PtNi3Al4 (P4/mmm) (+1.6% biaxial strain in the (001) plane) was studied in GGA-PBE, where its (001) out-of-plane strain equals -2.603 %.

GdOBr (P4/nmm) (-2% biaxial strain in the (001) plane) was studied in PBE+D3(BJ), where its (001) out-of-plane strain equals 4.033 %.

tetragonal Ge1 Nb1 S8 Si1 Y1 (I-4m2) (biaxially strained by -2% in the (001) plane) was studied in LDA, where its (001) out-of-plane strain equals 1.101 %.

tetragonal Ba3 O9 Ti2 Zr1 (P4mm) (biaxially strained by -2% in the (001) plane) was studied in GGA-PBEsol, where its (001) out-of-plane strain equals 2.946 %.

Fe2SeTe (P4mm) (-2.4% biaxial strain in the (001) plane) was studied in rev-vdW-DF2, where its (001) out-of-plane strain equals 2.514 %.

Within GGA-PBEsol, CaMnFeP2 (I-4m2) (-1% biaxial strain in the (001) plane) is found to have a (001) out-of-plane strain of 1.043 %.

Ta3Mo (P4/mmm) (-1.5% biaxial strain in the (001) plane) was studied in LDA, where its (001) out-of-plane strain equals 1.579 %.

BaSrZr2O6 (P4/mmm) (+1% biaxial strain in the (001) plane) was studied in r²SCAN, where its (001) out-of-plane strain equals -0.476 %.

TiMoN (I-4m2) (+0.8% biaxial strain in the (001) plane) was studied in r²SCAN, where its (001) out-of-plane strain equals -0.836 %.

Within GGA-PBEsol, AlGaAs2 (P-4m2) (+1.6% biaxial strain in the (001) plane) is found to have a (001) out-of-plane strain of -1.566 %.

Within GGA-PBEsol, NbP (I41md) (-0.5% biaxial strain in the (001) plane) is found to have a (001) out-of-plane strain of 0.571 %.

Within r²SCAN, TiNbCo6 (P4/mmm) (+0.75% biaxial strain in the (001) plane) is found to have a (001) out-of-plane strain of -0.756 %.